ScPt12Sn3 (P4/mmm), neutral Sc-on-Sn antisite (site 1 of 2), 32-atom cell / r2SCAN+D3(BJ)-ATM / electronic DOS in a window of about ±0.4 eV centered on the Fermi energy 0.467 states/eV per atom
LaCo5P3 (Cmcm, #63) / r2SCAN / electronic DOS in a window of about ±0.4 eV centered on the Fermi energy 0.660 states/eV per atom
TaNb2WC3 (R3m, #160), neutral W on the Ta site, 28-atom cell / r2SCAN / electronic DOS in a window of about ±0.4 eV centered on the Fermi energy 0.411 states/eV per atom
Co4B6O13 (I-43m, #217), substitutional S on the O site (4-fold site), 1 in 26 / r2SCAN (remark: not the ground state) / unit-cell edge length a 7.551 angstrom / mean dopant-site bond length (CN = 4) 2.209 angstrom / volume change per atom 3.428 %
KMg2Cd2As3 (R-3m, #166), (11-20) surface, 11.0 Å film / r2SCAN+D3(BJ) / IP 4.53 eV
Si5C3 (P3m1, #156) / MS-PBEl / electronic DOS in a window of about ±0.2 eV centered on the Fermi energy 0.168 states/eV per atom
Hf2TiVTa4Ge4 (Amm2) / PBEsol / formation energy from the elements -0.46 eV/atom
Ga3N2P (C2, #5), (100) surface, 5.1 Å film / PET-MAD-S 1.6 (machine-learned potential) / γ_surf 1.07 J m⁻²
Sc4As3Te (Cmmm, #65), substitutional Lu on the Sc site (next to 5 As and 1 Te), 1 in 16 / r2SCAN / electronic DOS in a window of about ±0.4 eV centered on the Fermi energy 0.289 states/eV per atom
ordered ZnIn2Se3.5S0.5 (Pm, #6) / rev-vdW-DF2 / ρ 5.317 g/cm^3 / average nearest-neighbor distance 2.560 angstrom / unit-cell edge length a 7.015 angstrom / length of lattice vector b 4.053 angstrom / lattice constant c 13.12 angstrom / lattice angle β of the conventional cell 100.2 °
Ca2VO4, film with its surfaces parallel to the (010) planes, about 14 Å thick (on the ordered crystal's own axes), with Mg for the outermost Ca / HSE06 / electron affinity χ 2.85 eV
ordered HfSSe0.5Te0.5 (P1, #1), neutral Se vacancy (site 2 of 2), 24-atom cell / optB88-vdW / electronic DOS in a window of about ±0.4 eV centered on the Fermi energy 0.356 states/eV per atom